{"compound": "α-cristobalite SiO2(101) with a single-silanol density of 4.9 nm⁻²", "system": "band of the bend of OH bonded to Hf and Si (one mode per cell) at the reacting site before the step O-HfI3* + H → O-HfI2* + HI (earlier: HfI4 binds at O-H and loses I as HI), 1.6 nm² cell", "method": "r2SCAN+rVV10", "remark": "not checked against measurements", "infrared intensity (per cell, field normal to the surface) [km/mol]": 120}